Simulation summary

[CCSD(T)//ωB97X-D3(BJ)] the gas-phase dissociative ionization e⁻ + AsHI → AsH + I⁺ + 2 e⁻ (remark: not checked against measurements): thermochemical threshold energy at 0 K = 12.20 eV
[PBE0-D3(BJ)//ωB97X-D3(BJ)] appearance of I⁺ from gaseous GeFI under electron impact (co-products: GeF + 2 e⁻) (remark: not checked against measurements): thermochemical threshold energy at 0 K = 13.30 eV
[PBE0-D3(BJ)//ωB97X-D3(BJ)] appearance of O⁺ from gaseous SiOI under electron impact (co-products: SiI + 2 e⁻) (remark: not checked against measurements): thermochemical threshold energy at 0 K = 19.34 eV
[CCSD(T)//ωB97X-D3(BJ)] F⁻ formation from gaseous SF₃ by electron-induced ion-pair dissociation, leaving SF₂⁺ (remark: not checked against measurements): thermochemical threshold energy at 0 K = 9.03 eV
[PBE0-D3(BJ)//ωB97X-D3(BJ)] the gas-phase dissociative ionization e⁻ + HfF4(OMe2) → HfF3(OMe2)⁺ + F + 2 e⁻ (remark: not checked against measurements): thermochemical threshold energy at 0 K = 12.45 eV
[ωB97M-V//ωB97X-D3(BJ)] gas-phase dissociative electron attachment e⁻ + Ir(OMe)3 → Ir(OMe)2 + OCH3⁻ (remark: not checked against measurements; a ground state's spin is unsure): thermochemical threshold energy at 0 K = 1.21 eV
[CCSD(T)//ωB97X-D3(BJ)] gas-phase ion-pair formation e⁻ + Et2O → CH3CHOCH2CH3⁺ + H⁻ + e⁻, parent molecule: diethyl ether (remark: not checked against measurements): thermochemical threshold energy at 0 K = 9.43 eV
[ωB97M-V//ωB97X-D3(BJ)] O⁻ formation from gaseous NbOF₃ by electron-induced ion-pair dissociation, leaving NbF₃⁺ (remark: not checked against measurements; unsure, as CCSD(T) disagrees): thermochemical threshold energy at 0 K = 14.45 eV
[r²SCAN-D4//ωB97X-D3(BJ)] gas-phase dissociative electron attachment e⁻ + TiCp(OMe)2 → TiCp(OMe) + OCH3⁻ (remark: not checked against measurements): thermochemical threshold energy at 0 K = 2.99 eV
[CCSD(T)//ωB97X-D3(BJ)] the gas-phase dissociative electron attachment e⁻ + IrF2(OH) → IrF2 + OH⁻ (remark: not checked against measurements): thermochemical threshold energy at 0 K = 0.83 eV
[B2GP-PLYP-D3(BJ)//ωB97X-D3(BJ)] gas-phase reaction e + FSO₃H → OH⁺ + SO₂F + 2e, parent molecule: fluorosulfonic acid (remark: not checked against measurements): thermochemical threshold energy at 0 K = 16.72 eV
[B2GP-PLYP-D3(BJ)//ωB97X-D3(BJ)] gas-phase dissociative electron attachment e⁻ + GaH3(NMe3) → GaH2(NMe3) + H⁻ (remark: not checked against measurements): thermochemical threshold energy at 0 K = 3.00 eV
[B2GP-PLYP-D3(BJ)//ωB97X-D3(BJ)] the gas-phase dissociative ionization e⁻ + BMe(OEt) → BMe + OEt⁺ (rearranged) + 2 e⁻ (remark: not checked against measurements): thermochemical threshold energy at 0 K = 11.05 eV
[PBE0-D3(BJ)//ωB97X-D3(BJ)] gas-phase electron-impact dissociative ionization e + HfF(NH₃) → HfF⁺ + NH₃ + 2e (remark: not checked against measurements): thermochemical threshold energy at 0 K = 8.07 eV
[ωB97M-V//ωB97X-D3(BJ)] the gas-phase dissociative electron attachment e⁻ + PH2(OiPr) → PH2⁻ + OiPr (remark: not checked against measurements): thermochemical threshold energy at 0 K = 2.20 eV
[ωB97M-V//ωB97X-D3(BJ)] the gas-phase dissociative ionization e⁻ + Pt(PF3)4 → Pt(PF3)3 + PF3⁺ + 2 e⁻ (remark: not checked against measurements): thermochemical threshold energy at 0 K = 12.66 eV
[B2GP-PLYP-D3(BJ)//ωB97X-D3(BJ)] gas-phase dissociative electron attachment e⁻ + Ni(MeCp)F → NiF + MeCp⁻ (remark: not checked against measurements): thermochemical threshold energy at 0 K = 1.46 eV
[r²SCAN-D4//ωB97X-D3(BJ)] gas-phase dissociative ionization e⁻ + C5Me5 → C10H14⁺ (SMILES C=C1C(C)=C(C)C(C)=C1C) + H + 2 e⁻, parent molecule: pentamethylcyclopentadienyl radical (remark: not checked against measurements): thermochemical threshold energy at 0 K = 9.11 eV
[r²SCAN-D4//ωB97X-D3(BJ)] appearance of H⁺ from gaseous SnH₂I₂ under electron impact (co-products: SnHI₂ + 2 e⁻) (remark: not checked against measurements): thermochemical threshold energy at 0 K = 16.34 eV
[B2GP-PLYP-D3(BJ)//ωB97X-D3(BJ)] gas-phase dissociative electron attachment e⁻ + GaCl2(NMe2) → GaCl(NMe2) + Cl⁻ (remark: not checked against measurements): thermochemical threshold energy at 0 K = 0.83 eV
[ωB97M-V//ωB97X-D3(BJ)] gas-phase dissociative ionization e⁻ + TiF(NMe2) → TiF + NMe2⁺ + 2 e⁻ (remark: not checked against measurements; unsure, as CCSD(T) disagrees; a ground state's spin is unsure; the ion is taken intact, though it has a lower isomer): thermochemical threshold energy at 0 K = 12.27 eV
[ωB97M-V//ωB97X-D3(BJ)] electron-induced ion-pair dissociation of gaseous Ir(SiH₃)(CO) into CO⁺ and Ir(SiH₃)⁻ (remark: not checked against measurements): thermochemical threshold energy at 0 K = 14.61 eV
[r²SCAN-D4//ωB97X-D3(BJ)] gas-phase dissociative ionization e⁻ + MoMeCl3 → MoCl3 + CH3⁺ + 2 e⁻ (remark: not checked against measurements): thermochemical threshold energy at 0 K = 12.45 eV
[B2GP-PLYP-D3(BJ)//ωB97X-D3(BJ)] gas-phase ion-pair formation e⁻ + GeH2Et2 → GeHEt2⁺ + H⁻ + e⁻ (remark: not checked against measurements): thermochemical threshold energy at 0 K = 9.54 eV